formula	space group	case	functional	remark	result	expt.
WPt6Zn	P4/mmm	neutral Pt vacancy (next to 8 Pt, 2 W and 2 Zn), 32-atom cell	DFT (PBEsol)	-	density of electronic states g(E) within roughly 0.4 eV on either side of the Fermi level 0.547 states/eV per atom	-
Sc3In5	Cmmm	neutral Sc-on-In antisite (site 3 of 3), 32-atom cell, Sc-rich	r2SCAN+SOC	-	E_f -0.4 eV	-
Sr2PtH6(110) surface	#64	7.7 Å slab	WC	doubtful: it includes the strain energy of another functional's geometry	surface energy γ 0.7 J m-2	-
Hf2TiGeO8	#10	lanthanum-for-hafnium substitution, 1 in every 4 substituted	PET-OMat-S (machine-learned potential)	-	energy of substitution 3.2 eV	-
BaCo2Si2	#139	-	DFT (PBEsol)	-	softest optical mode frequency at q = 0 (negative if unstable) 119.5 cm-1	-
LaCoNiAs2	I-4m2	(100) surface, 8.1 Å film	DFT (PBEsol)	-	magnetic moment per atom 0.1 μB/atom	-
LaCu2P2	-	film with its surfaces parallel to the (10-11) planes, film thickness ~12 Å, plane indexed on the ordered lattice	r2SCAN meta-GGA	-	density of electronic states g(E) within roughly 0.2 eV on either side of the Fermi level 0.640 states/eV per atom	-
CuAu-ordered CuInS2	-	iron-for-indium substitution, 1 in every 8 substituted	HSE06 hybrid DFT	-	computed largest gap near E_F 1.241 eV; computed HOMO-LUMO energy gap ΔE_HL 1.241 eV; total magnetic moment per cell 5 μB; highest spin magnetic moment among all atomic sites 3.879 μB	undoped CuInS2 (chalcopyrite, I-42d): band gap = 1.53 eV (300 K)
In2GaAl5N8	#8	neutral native gallium interstitial, periodic cell with 32 atoms	B3LYP	-	computed HOMO-LUMO energy gap ΔE_HL 0.000 eV	-
Ca2MgPAs	Cmc21	(010) surface, 7.9 Å film	HISS	-	IP 3.7 eV	-
In3Ga2AsSb4(100) surface	#44	8.9 Å slab	HISS	-	IP 5.1 eV	-
NiBiO4	I41md	(110) surface, 4.7 Å film	HSE06 hybrid DFT	-	magnetic moment per atom 0.2 μB/atom	-
MnTiVS4(010) surface	#8	8.1 Å slab	r2SCAN meta-GGA	doubtful	surface energy γ 0.7 J m-2	-
Ti2CoAl	#139	neutral aluminum vacancy, relative to the pure elements, supercell of 32 atoms	SevenNet-0 (machine-learned potential)	-	E_f 3.2 eV	-
ZrGeO4	#141	phosphorus-for-oxygen substitution, 1 in every 24 substituted	r2SCAN+rVV10	-	total magnetic moment per cell 1 μB; highest spin magnetic moment among all atomic sites 0.388 μB	-
CrHfCN	#8	-	r2SCAN meta-GGA	-	highest spin magnetic moment among all atomic sites 2.386 μB	-
MoO2Cl2	-	nitrogen-for-oxygen substitution (site 2 of 2) in a sheet, 1 in every 8 substituted	HSEsol	-	IP 8.7 eV	-
MnGe4Se5	-	(100) film, about 9 Å thick	SOGGA	-	magnetic moment per atom 0.5 μB/atom	-
TiTaFeCo(110) surface	#216	4.2 Å slab	r2SCAN meta-GGA	doubtful	surface energy γ 2.4 J m-2	-
Sr2Pt4AlGe3	#115	indium-for-germanium substitution (4-fold site), 1 in every 12 substituted	OFR2	-	density of electronic states g(E) within roughly 0.4 eV on either side of the Fermi level 0.534 states/eV per atom	-
ZnMn2SnO6	#146	-	r2SCAN meta-GGA	-	computed largest gap near E_F 0.736 eV; computed HOMO-LUMO energy gap ΔE_HL 0.366 eV	-
NbMo15	#221	-	DFT (PBEsol)	-	density of electronic states g(E) within roughly 0.4 eV on either side of the Fermi level 0.608 states/eV per atom	-
Pt2Pd2Ni5	C2/m	(100) surface, 20.8 Å film	MACE-MPA-0 (machine-learned potential)	-	surface energy γ 2.0 J m-2	-
W5Ag2(110) surface	#12	8.7 Å slab	WC	-	density of electronic states g(E) within roughly 0.2 eV on either side of the Fermi level 0.719 states/eV per atom	-
AgInSe2	#166	cadmium-for-silver substitution, 1 in every 7 substituted	DFT (PBEsol)	-	energy of substitution -0.9 eV	-
Cu2FeSiSe4	#42	-	r2SCAN meta-GGA	not the ground state	average volume per atom 21 A^3/atom	-
Cu4Zn5	I4/mmm	(110) surface, 11.2 Å film	r2SCAN+D4	-	WF 4.5 eV	-
SrRuPb2O6(001) surface	#14	8.3 Å slab	vdW-DF-cx	-	density of electronic states g(E) within roughly 0.2 eV on either side of the Fermi level 0.361 states/eV per atom; near-E_F spin polarization -12.84 %; highest spin magnetic moment among all atomic sites 0.328 μB	-
GeSi3	#6	neutral silicon vacancy (site 11 of 12), 32-atom cell, Ge-rich growth conditions	HSE06 hybrid DFT	doubtful: it includes the strain energy of another functional's geometry	E_f 4.0 eV	-
Cu2HgSnTe4	#121	vanadium-for-tin substitution, 1 in every 4 substituted	r2SCAN meta-GGA	-	energy of substitution 0.0 eV	-
FeSeS(010) surface	#14	8.3 Å slab	HSE06 hybrid DFT	-	electron affinity 4.0 eV	-
Cd2Hg3Te5	#44	-	MACE-MPA-0 (machine-learned potential)	-	bulk modulus K 35 GPa	-